Simulation summary

r2SCAN+rVV10 gives Rb2KNpCl6 (No. 14) an atomic volume of 32.9 Å^3/atom.

r2SCAN+rVV10 gives Cs3Pb2PaTe6 (C2/m) a principal component of the electric field gradient at the lead site of -3.98 ×10²¹ V/m², an asymmetry parameter of the electric field gradient at Pb of 0.37, a principal component of the electric field gradient at the protactinium site of 6.68 ×10²¹ V/m² and an asymmetry parameter of the electric field gradient at Pa of 0.33.